{"formula": "tetragonal MnNiN2", "sg": "I-42d", "case": "(110) facet, slab thickness = 9.0 Å", "xc": "MS-PBEl", "work function [eV]": 4.79}